Crystal & Space group & Method & Result \\
\hline
monoclinic Ge$_{2}$Pt$_{4}$Y$_{3}$ & C2/m, monoclinic & r²SCAN & Drude plasma energy ħΩ_p 3.77 eV; r.m.s. Fermi speed 5.00 ×10⁵ m/s; figure of merit ρ$_{0λ}$ 18.3 ×10⁻¹⁶ Ω m²; lowest free-carrier plasma energy 2.85 eV; max. plasma freq. 5.00 eV; best-axis ρλ 11.2 ×10⁻¹⁶ Ω m² \\
hexagonal Sn$_{4}$Y$_{5}$ & P6$_{3}$/mcm, hexagonal & r²SCAN & Drude plasma energy ħΩ_p 1.91 eV; r.m.s. Fermi speed 2.62 ×10⁵ m/s; figure of merit ρ$_{0λ}$ 39.8 ×10⁻¹⁶ Ω m²; lowest free-carrier plasma energy 1.46 eV; max. plasma freq. 2.58 eV; best-axis ρλ 23.7 ×10⁻¹⁶ Ω m² \\
tetragonal Ga$_{2}$In$_{2}$Zn & P4/mbm, tetragonal & r²SCAN & Drude plasma energy ħΩ_p 7.99 eV; r.m.s. Fermi speed 12.1 ×10⁵ m/s; figure of merit ρ$_{0λ}$ 9.76 ×10⁻¹⁶ Ω m²; lowest free-carrier plasma energy 7.77 eV; max. plasma freq. 8.42 eV; best-axis ρλ 9.18 ×10⁻¹⁶ Ω m² \\
trigonal NZr$_{6}$ & P-31m, trigonal & r²SCAN & Drude plasma energy ħΩ_p 2.46 eV; r.m.s. Fermi speed 2.36 ×10⁵ m/s; figure of merit ρ$_{0λ}$ 21.4 ×10⁻¹⁶ Ω m²; lowest free-carrier plasma energy 2.34 eV; max. plasma freq. 2.69 eV; best-axis ρλ 16.9 ×10⁻¹⁶ Ω m² \\
hexagonal CuMgSn & P-62m, hexagonal & r²SCAN & Drude plasma energy ħΩ_p 6.15 eV; r.m.s. Fermi speed 9.88 ×10⁵ m/s; figure of merit ρ$_{0λ}$ 13.6 ×10⁻¹⁶ Ω m²; lowest free-carrier plasma energy 4.87 eV; max. plasma freq. 8.13 eV; best-axis ρλ 8.61 ×10⁻¹⁶ Ω m² \\
monoclinic Ga$_{3}$Pd$_{7}$ & C2/m, monoclinic & r²SCAN & Drude plasma energy ħΩ_p 3.81 eV; r.m.s. Fermi speed 5.35 ×10⁵ m/s; figure of merit ρ$_{0λ}$ 19.5 ×10⁻¹⁶ Ω m²; lowest free-carrier plasma energy 2.80 eV; max. plasma freq. 4.50 eV; best-axis ρλ 15.4 ×10⁻¹⁶ Ω m² \\
hexagonal AlN$_{2}$SSc$_{4}$ & P-6m2, hexagonal & r²SCAN & Drude plasma energy ħΩ_p 3.42 eV; r.m.s. Fermi speed 4.17 ×10⁵ m/s; figure of merit ρ$_{0λ}$ 17.9 ×10⁻¹⁶ Ω m²; lowest free-carrier plasma energy 1.05 eV; max. plasma freq. 4.12 eV; best-axis ρλ 12.3 ×10⁻¹⁶ Ω m² \\
hexagonal AsHf$_{6}$Sn$_{2}$ & P-62m, hexagonal & r²SCAN & Drude plasma energy ħΩ_p 2.39 eV; r.m.s. Fermi speed 4.01 ×10⁵ m/s; figure of merit ρ$_{0λ}$ 36.6 ×10⁻¹⁶ Ω m²; lowest free-carrier plasma energy 1.49 eV; max. plasma freq. 3.55 eV; best-axis ρλ 17.1 ×10⁻¹⁶ Ω m² \\
cubic CrFe$_{12}$Ge$_{3}$ & Pm-3m, cubic & r²SCAN & Drude plasma energy ħΩ_p 4.19 eV; r.m.s. Fermi speed 3.14 ×10⁵ m/s; figure of merit ρ$_{0λ}$ 10.7 ×10⁻¹⁶ Ω m²; transport spin polarization P$_{t}$ 52 % \\
RuRhInSn & Pmmm & r²SCAN & Drude plasma energy ħΩ_p 4.22 eV; r.m.s. Fermi speed 5.53 ×10⁵ m/s; figure of merit ρ$_{0λ}$ 18.1 ×10⁻¹⁶ Ω m²; lowest free-carrier plasma energy 3.87 eV; max. plasma freq. 4.46 eV; best-axis ρλ 16.9 ×10⁻¹⁶ Ω m² \\
cubic Ga$_{3}$LaRu & Pm-3m, cubic & r²SCAN & Drude plasma energy ħΩ_p 2.64 eV; r.m.s. Fermi speed 4.77 ×10⁵ m/s; figure of merit ρ$_{0λ}$ 34.0 ×10⁻¹⁶ Ω m² \\
trigonal ordered Ba$_{0.5}$Ca$_{0.5}$AgAu & P-3m1, trigonal & r²SCAN & Drude plasma energy ħΩ_p 4.18 eV; r.m.s. Fermi speed 7.62 ×10⁵ m/s; figure of merit ρ$_{0λ}$ 22.3 ×10⁻¹⁶ Ω m²; lowest free-carrier plasma energy 2.92 eV; max. plasma freq. 4.68 eV; best-axis ρλ 18.0 ×10⁻¹⁶ Ω m² \\